DFT results

Calculations on tetragonal Cu₂Mo in I4/mmm with PBEsol+DMFT yield a computed energy band gap of 0.00 eV.
With HSE06 hybrid DFT, we obtain for Ca2CO4 in Pnma a computed energy band gap of 5.51 eV.
Calculations on orthorhombic ZnNiRhCa₂ in Imm2 with r²SCAN+rVV10 yield a computed energy band gap of 0.00 eV.
With rVV10, we obtain for Sn3Ge2S10 in P-3m1 (on the lattice of Sn3Ge2Se10) a computed energy band gap of 0.00 eV.
Calculations on rhombohedral Cd₄MgTe₅ in R3m with HSE06 hybrid DFT yield a computed energy band gap of 1.72 eV.
Calculations on GeInSbSe in P3m1 with r²SCAN+D3(BJ) yield a computed energy band gap of 0.46 eV.
With HSE06 hybrid DFT, we obtain for tetragonal Sr₂SeF₂ in I4/mmm a computed energy band gap of 4.06 eV.
Calculations on cubic IrPS in P2₁3 with GW (G₀W₀@HSE06) yield a computed energy band gap of 2.48 eV.
Calculations on orthorhombic Al₂S₂Se in Imm2 (in the Ga₂S₂Se lattice) with PBEsol+D3 yield a computed energy band gap of 1.17 eV.
With DD-r²SCANH, we obtain for MgPb3S4 in C2/m a computed energy band gap of 1.31 eV.
Calculations on cubic TaKO₃ (Pm-3m starting model) with DFT-LDA yield a computed energy band gap of 2.08 eV. Measurements on it find a band gap of 3.5 eV (perovskite, approximate).
Calculations on tetragonal Ga₄PN₂Sb in P4̄m2 with DFT (PBEsol) yield a computed energy band gap of 0.00 eV.
Calculations on CsAg2CeCl6 in R3 with PBE0 yield a computed energy band gap of 4.62 eV.
Calculations on hexagonal Mg₅Sr in P6/mmm with rev-vdW-DF2 yield a computed energy band gap of 0.00 eV.
Calculations on triclinic VKOBr₃Cl in P1 with HSE06 hybrid DFT yield a computed energy band gap of 2.02 eV.
Calculations on tetragonal Zr₃HfH₈ in I4/mmm with DFT-LDA yield a computed energy band gap of 0.00 eV.
Calculations on tetragonal In₆Ir in P4/mmm (+3% (110) biaxial strain) with HSE06 hybrid DFT yield a computed energy band gap of 0.00 eV.
Calculations on rhombohedral FeCo in R3̄m with DFT-LDA yield a computed energy band gap of 0.00 eV. As measured, FeCo (phase not stated) has a band gap of 0 eV (metallic, no gap).
With HSE06 hybrid DFT, we obtain for monoclinic AuAgPt₂ in P2/m (under biaxial strain of +2% in the (001) plane, other dimensions fixed) a computed energy band gap of 0.00 eV.
Calculations on tetragonal SiS₂ (-4.5% strain along the [001] axis, no transverse cell relaxation) with DFT-LDA yield a computed energy band gap of 2.89 eV.
Calculations on SrAsH in P21/m (+1.6% biaxial strain in the (010) plane) with HSE06 hybrid DFT yield a computed energy band gap of 1.22 eV.
Calculations on monoclinic PbTl₂HgCl₄ in C2/m (-1% (100) biaxial strain) with HSE06 hybrid DFT yield a computed energy band gap of 2.42 eV.
Calculations on monoclinic Ge₄Si₃C in Pm (under biaxial strain of -3.6% in the (100) plane, other dimensions fixed) with r2SCAN meta-GGA yield a computed energy band gap of 0.00 eV.
With HSE06 hybrid DFT, we obtain for hexagonal BeKAs in P6̄m2 a computed energy band gap of 1.72 eV.